Computed values

With DFT (PBEsol), we obtain for intermetallic Mn2FeNi (space group P4/mmm) (remark: doubtful) a lattice constant a of 3.423 Å, a length of lattice vector c of 3.498 Å, a ρ_calc of 9.094 g/cm³, a ⟨d_NN⟩ of 2.420 Å, a minimum distance from Mn to its nearest neighbors of 2.420 Å and a distance from Mn to its farthest first-shell neighbor of 2.447 Å.